DFT results

Within r²SCAN+rVV10, SnZr3S4Se4 [No. 156] (remark: doubtful: it includes the strain energy of another functional's geometry) is found to have an E_f of -1.37 eV/atom.

Within PBEsol+D3(BJ), CuAg3Cd2Ge2S4Se4 [No. 5] (remark: doubtful: it includes the strain energy of another functional's geometry) is found to have an E_f of -0.24 eV/atom.

Ni2AuSn [No. 216] was studied in LDA (remark: doubtful: it includes the strain energy of another functional's geometry), where its E_f equals 0.02 eV/atom.

Mg3Cu2Pb2P4 [No. 164] was studied in HSE06 (remark: doubtful: it includes the strain energy of another functional's geometry), where its E_f equals -0.34 eV/atom.